First-principles data

compound & symmetry & case & method & remark & result \\
\hline
CdMg3O8Sn2 & No. 44 & neutral antisite Cd on the Mg sublattice (6-fold site), 28-atom supercell & DFT (PBEsol) & - & calculated widest gap near the Fermi level 1.203 eV; calculated gap between filled and empty levels 1.203 eV \\
Co2N & Pbcn & neutral Co-on-N antisite, 24-atom cell, N-rich & r2SCAN meta-GGA & doubtful: it includes the strain energy of another functional's geometry & formation energy 2.85 eV \\
Al3As4Ga & No. 160 & neutral As vacancy (site 2 of 4), -2% biaxial strain in the (0001) plane (cubic {111}), 32-atom supercell, referenced to the pure elements & DFT-LDA & doubtful: it includes the strain energy of another functional's geometry & formation energy 3.76 eV \\
C6Ge3Sn & No. 160 & - & HSE06 hybrid DFT & - & density of states within about 0.4 eV of the Fermi level 0.132 states/eV per atom \\
NbSnY(100) slab & No. 129 & 4.2 Å slab & r2SCAN+rVV10 & - & calculated band gap 0.00 eV \\
Cd3S2Se(10-10) slab & No. 186 & 7.3 Å slab & r2SCAN meta-GGA & - & surface energy 0.36 J/m² \\
GeHfTe(100) slab & No. 129 & 3.8 Å slab & DFT (PBEsol) & - & surface energy 0.94 J/m² \\
AsCa2MgSb(100) slab & No. 36 & 6.6 Å slab & HSE06 hybrid DFT & - & ionization potential 4.12 eV \\
brownmillerite C2A & - & Ag dopant on an Al site (6-fold site), doped with 12.5% silver & HISS & doubtful & calculated widest gap near the Fermi level 3.330 eV \\
BiCuS2(100) slab & No. 43 & 7.6 Å slab & MS-PBEl & - & ionization potential 4.31 eV \\
AlAs2In3P2 & No. 5 & neutral antisite Al on the As sublattice, 32-atom supercell & DFT (PBEsol) & doubtful & net spin moment of the cell 0.206 μB; largest spin moment on one atom 0.037 μB \\
Al2Sc2Zn & No. 127 & Ga dopant on an Al site, 1 of 16 replaced & DFT-LDA & doubtful: it includes the strain energy of another functional's geometry & substitution energy -0.44 eV \\